Calculated properties

With r2SCAN, we obtain for tetragonal Fe3Co4Si (iron cobalt silicide) (I4/mmm, #139) an E_f of -0.30 eV atom⁻¹.
Calculations on a (11-26) slab of rhombohedral intermetallic Fe6Co (R-3m, #166) with r2SCAN yield an E_surf of 2.70 J/m2.
Calculations on Ga8RhTa7F48 (P1) with r2SCAN yield a shear modulus of 3 GPa and a modulus of elasticity in tension of 7 GPa.
With r2SCAN+D4, we obtain for a (10-13) slab of trigonal Ge2Te3 (P-31m, #162) a vacuum work function of 4.88 eV.
Calculations on tetragonal intermetallic YCuGa3 (I-4m2, #119) with r2SCAN yield a mass density of 6.86 g cm⁻³, a signed distance to the hull of all other phases (positive above) of 9 meV atom⁻¹, an E_coh of 3.84 eV atom⁻¹ and a total density of states (TDOS) at E_F of 0.20 per eV per atom.
Calculations on HfZr3N2 (P-3m1) with r2SCAN+rVV10 yield an equilibrium crystal shape (ECS) elongation of 1.05, a flatness of the equilibrium crystal shape of 1, a percentage of total facet area from the dominant form in the equilibrium morphology of 66 %, a mean surface energy of the equilibrium morphology of 2.02 J/m2, a nanoparticle formation energy (size 5 nm) of -1.130 eV atom⁻¹ and an equilibrium morphology sphericity of 0.90.
Calculations on Ba2Ca3Mg2 (Cmmm) with PBEsol yield a magnetic moment per atom of 0.00 μB/atom.
Calculations on monoclinic CoIr2Te6 (cobalt iridium telluride) (C2/m, #12) with r2SCAN yield a mass density of 9.08 g cm⁻³, a signed distance to the hull of all other phases (positive above) of 38 meV atom⁻¹, an E_coh of 3.87 eV atom⁻¹ and a total density of states (TDOS) at E_F of 0.54 per eV per atom.
Calculations on monoclinic InV3O9 (indium vanadium oxide) (P2_1/m, #11) with a search for surface states (r2SCAN) (remark: the crystal distorts in a learned potential) yield a calculated band gap narrowing due to unoccupied surface states of 0.00 eV, a calculated band gap narrowing due to occupied surface states of 0.06 eV and a calculated total in-gap energy width of surface states of 0.06 eV.
Calculations on a (114) slab of tetragonal intermetallic Ti5In2Al (I4/mmm, #139) with RPBE yield an adsorption energy of atomic hydrogen at the GGA-RPBE level of -1.13 eV, a ΔE_OH* (RPBE) of -2.295 eV and a relative adsorption energy E_ad(H) − E_ad(OH) at the RPBE level of 1.17 eV.
With r2SCAN, we obtain for tetragonal intermetallic Y2Rh (I4/mcm, #140) (remark: the magnetic order is undecided) a magnetic moment per atom of 0.15 μB/atom.
With G0W0 with spin-orbit coupling, we obtain for Rb2HgSe2 (Pbam) a calculated energy gap of 3.55 eV.
Calculations on tetragonal Mg2HgCdS4 (magnesium mercury cadmium sulfide) (I-42m, #121) with PBEsol yield an E_f of -0.91 eV atom⁻¹.
With r2SCAN+rVV10, we obtain for Mg4Se3S (R3m) a volume of 25.1 Å³/atom.
With r2SCAN0, we obtain for RhHf7(P2O7)8 (P1) a calculated energy gap of 3.00 eV.
Calculations on tetragonal LiNiSbO4 (P4_122, #91) with HSE06 yield a site magnetic moment (max.) of 1.70 μB, a saturation magnetization of 0.00 T and an energy change from FM to the most stable non-FM ordering of -2 meV per magnetic atom.